Computed values

Crystal & System & Functional & Result \\
\hline
the product complex of the gas-phase protolysis HfH(CH3O)3 + H2 → HfH2(CH3O)2 + CH3OH & singlet & ωB97X-D3(BJ) & Hf–O distance (bond broken in the reaction) 2.32 Å; Mayer bond order of the Hf–O bond broken in the reaction 0.29; scissile H–H bond distance 2.35 Å; MBO(H–H), bond broken by the reaction 0.00; Hf-H internuclear distance for the bond formed in going from reactants to products 1.90 Å; hafnium-hydrogen bond order from Mayer analysis for the bond that the reaction forms 0.94 \\
the product complex of the gas-phase ligand exchange HfH2(CH3O)2 + SiH4 → HfH3(CH3O) + SiH3OCH3 & singlet & ωB97X-D3(BJ) & Hf–O distance (bond broken in the reaction) 2.22 Å; Mayer bond order of the Hf–O bond broken in the reaction 0.33; Si–H distance (bond broken in the reaction) 2.21 Å; Mayer bond order of the Si–H bond broken in the reaction 0.19; Hf-H internuclear distance for the bond formed in going from reactants to products 1.90 Å; hafnium-hydrogen bond order from Mayer analysis for the bond that the reaction forms 0.75 \\